Computed values

clean (111) surface of rhodium, surface Rh atom (bonded to 9 Rh, and to C of the adsorbate; 0.1 Å above the adsorbate-free surface's top heavy atom) beside the adsorbed product of the step ZnEt2 → ZnEt* + Et*, surface coverage 1.01 nm⁻² by r²SCAN on r²SCAN+rVV10 geometries (remark: the product may have lower forms) => ground-state Bader charge of Rh 0.06 e, atoms-in-molecules (AIM) charge on Rh with the core vacancy present and its charge counted -0.08 e